Simulation summary

With a dielectric-dependent hybrid + SOC, we obtain for the interface of KTaO3 with La0.5Y0.5Al0.25Sc0.75O3, coherently strained to (001)-oriented PrScO3 a valence-band offset (KTaO3 minus La0.5Y0.5Al0.25Sc0.75O3) of 0.006 eV, a theoretical Eg(KTaO3) of 3.677 eV and a theoretical Eg(La0.5Y0.5Al0.25Sc0.75O3) of 6.289 eV.
Calculations on Al2O3 with an Al3W overlayer with r2SCAN with HSE06 band edges (remark: a learned potential made the glass; doubtful) yield a ΦBp of 4.553 eV.
With r2SCAN+rVV10, we obtain for Imm2 Cu2SnTe3(121) on Fm-3m Rb2Se(111) (remark: this method failed a lab check: work of separation) a work of separation of 0.57 J/m2.
Calculations on AlF3(01-12) [R-3c] with a BAs(110) [F-43m] overlayer with r2SCAN+rVV10 yield a work of separation of 0.69 J/m2, a shortest nearest-neighbor distance across the interface of 1.52 Å and an interface dipole of -0.66 eV.
With r2SCAN with HSE06 band edges, we obtain for an IrTe2 contact to AlGaN2(0001) (remark: this method failed its lab check) a ΦBn of 1.40 eV and a ΦBp of 2.78 eV.
Calculations on Cu(111) on anti-anatase-structured Mo2N(100) with r2SCAN+rVV10 yield a work of separation of 3.07 J/m2, a W_adh (upper limit 2 × metal surface energy) of 3.07 J/m2, a wetting angle θ of 49 ° and an interfacial distance of 2.31 Å.
Calculations on a PdSn3 contact to AlGaN2(10-10) with r²SCAN yield a specific interface energy γi of 1.49 J/m2.
Calculations on Cr(110) on Li-terminated γ-LiAlO2-structured LiAlO2(101) with r2SCAN+rVV10 yield an interfacial distance of 1.61 Å.
With r2SCAN+rVV10 with dielectric-dependent hybrid r2SCAN band edges, we obtain for a ZnGeAs2(100) [I-42d]/GaAs(100) [F-43m] stack, lattice match 2 (remark: not checked against measurements) a valence-band offset (ZnGeAs2 minus GaAs) of 0.14 eV and a conduction-band offset (ZnGeAs2 minus GaAs) of -0.23 eV.
Calculations on Na(110) on Sr-ended SrHfO3(010) (orthorhombic perovskite structure) with r2SCAN+rVV10 yield an interfacial distance of 2.70 Å.
Calculations on the interface of In0.8125Al0.1875As0.3125P0.6875 with InP, coherently strained to (110)-oriented InP with HSE06 + SOC yield a conduction-band offset (InP minus In0.8125Al0.1875As0.3125P0.6875) of -0.090 eV, a valence-band offset (In0.8125Al0.1875As0.3125P0.6875 minus InP) of 0.074 eV, a theoretical Eg(In0.8125Al0.1875As0.3125P0.6875) of 1.400 eV and a theoretical Eg(InP) of 1.384 eV.
Calculations on Pb(111) on NbO(110) (niobium monoxide structure) with r2SCAN+rVV10 yield a work of separation of 1.79 J/m2, a W_adh (upper limit 2 × metal surface energy) of 0.93 J/m2, a wetting angle θ of 0 ° and an interfacial distance of 2.12 Å.
With r2SCAN+rVV10, we obtain for Pm-3m NiAl(110) on Fm-3m GeTe(100) a shortest nearest-neighbor distance across the interface of 2.37 Å and an interface dipole of 0.35 eV.
With r2SCAN+rVV10 with HSE06 band edges, we obtain for Pd(111) on ZnF2(110) (rutile structure) a ΦBn of 1.85 eV.
Calculations on Al2O3 with a largely disordered Hf3Pt overlayer, with 7 interfacial O atoms per nm² with r²SCAN (remark: a learned potential made the glass; this method failed its lab check) yield an effective gate work function φm,eff of 3.288 eV.
With r2SCAN+rVV10, we obtain for TaB2(10-11) [P6/mmm] with a Cu3Sn(021) [Pmmn] overlayer a work of separation of 2.15 J/m2, a shortest nearest-neighbor distance across the interface of 2.08 Å and a contact potential difference Φ(Cu3Sn) − Φ(TaB2) of 0.03 eV.
With r2SCAN+rVV10, we obtain for CuAlTe2(110) [I-42d] with a CuInSe2(110) [I-42d] overlayer a work of separation of 1.08 J/m2, a distance between the closest film and substrate atoms of 2.40 Å and an interface dipole of 0.05 eV.
With r2SCAN with HSE06 band edges, we obtain for a VPd3 contact to GaSb(001) (remark: this method failed its lab check) a ΦBn of 0.50 eV and a ΦBp of 0.03 eV.
Calculations on CdP2(010) [Pna21] with a Mo3Te4(10-11) [R-3] overlayer with r2SCAN+rVV10 with HSE06 band edges (remark: this method failed a lab check: a barrier's change between two metals on one substrate) yield a ΦBn of 1.80 eV and a ΦBp of 0.32 eV.
With r2SCAN with hybrid band edges, we obtain for the Al0.5Hf0.5O1.5N0.17/4H-SiC heterojunction (remark: a learned potential made the glass; this method failed a lab check: barrier for electrons) a ΔEc (Al0.5Hf0.5O1.5N0.17 minus 4H-SiC) of 0.97 eV.
Calculations on LaYO3(110) [Pnma] with a Hf2Te(100) [C2/m] overlayer with r2SCAN+rVV10 with HSE06 band edges (remark: this method failed a lab check: a barrier's change between two metals on one substrate) yield a ΦBn of 2.13 eV and a ΦBp of 4.23 eV.
With r2SCAN with hybrid band edges, we obtain for the Mg0.4Sr0.6O/4H-SiC heterojunction (remark: a learned potential made the glass; this method failed a lab check: barrier for electrons) a ΔEc (Mg0.4Sr0.6O minus 4H-SiC) of -0.51 eV.
Calculations on KH(100) [Fm-3m] with a Ni3Sn4(001) [C2/m] overlayer with r2SCAN+rVV10 with HSE06 band edges (remark: this method failed a lab check: a barrier's change between two metals on one substrate) yield a ΦBn of 1.84 eV and a ΦBp of 2.67 eV.
Calculations on the interface of MgSe0.1875S0.8125 with AlSb0.0625As0.9375, coherently strained to (110)-oriented AlSb0.0625As0.9375 with HSE06 + SOC yield a valence-band offset (MgSe0.1875S0.8125 minus AlSb0.0625As0.9375) of -2.138 eV, a theoretical Eg(MgS0.8125Se0.1875) of 4.103 eV and a theoretical Eg(AlAs0.9375Sb0.0625) of 1.856 eV.
With r²SCAN, we obtain for a Nb3Ge contact to H-terminated diamond(111) a specific interface energy γi of 0.79 J/m2.
With dielectric-dependent PBE0, we obtain for amorphous Si0.6Zn0.4O0.97N0.42 on GaN (remark: a learned potential made the glass) a theoretical Eg (insulator) of 5.365 eV.
With r2SCAN+rVV10, we obtain for Ba2TiSi2O8(100) [P4bm] with a C(111) [Fd-3m] overlayer a shortest nearest-neighbor distance across the interface of 1.41 Å.
Calculations on CaMg2Bi2(10-11) [P-3m1] with a NiSi(001) [Pnma] overlayer with r2SCAN+rVV10 (remark: this method failed a lab check: work of separation) yield a work of separation of 1.12 J/m2.
With HSE06 + SOC, we obtain for the interface of InAs with Al0.9375In0.0625Sb, coherently strained to (001)-oriented GaSb a conduction-band offset (Al0.9375In0.0625Sb minus InAs) of 1.393 eV, a valence-band offset (InAs minus Al0.9375In0.0625Sb) of -0.254 eV, a theoretical Eg(InAs) of 0.263 eV and a theoretical Eg(In0.0625Al0.9375Sb) of 1.402 eV.
With r2SCAN+rVV10 with HSE06 band edges, we obtain for Al2TiO5(010) [Cmcm] with a LuS(100) [Fm-3m] overlayer (remark: this method failed a lab check: a barrier's change between two metals on one substrate) a ΦBn of 0.49 eV and a ΦBp of 4.24 eV.
With r2SCAN+rVV10, we obtain for Be(0001) on Hf-terminated aluminium diboride-structured HfB2(0001) a work of separation of 4.25 J/m2, a W_adh (upper limit 2 × metal surface energy) of 3.99 J/m2, a wetting angle θ of 0 ° and an interfacial distance of 2.20 Å.
Calculations on a MoTeSe/WSe2 van der Waals heterostructure with r2SCAN+rVV10 with HSE06 band edges yield a conduction-band offset (MoTeSe minus WSe2) of -0.628 eV.